Computed values

Crystal & Theory & Remark & Result \\
\hline
Σ19 (331)[1-10] symmetric tilt grain boundary in fluorite NiSi2 & LAK + Landauer transport & the same calculation in r2SCAN missed its lab check on pure metals' clean boundaries & resistance–area product (RA) 2.13 fΩ m²; mean electron reflectivity 53.2 %; Landauer conductance divided by cross-sectional area 0.2496 ×10¹⁵ S/m² \\
the gas-phase dissociative electron attachment e⁻ + NiCl(OH) → NiCl + OH⁻ & CCSD(T)//ωB97X-D3(BJ) & not checked against measurements & Eth (thermochemical, 0 K) 2.16 eV \\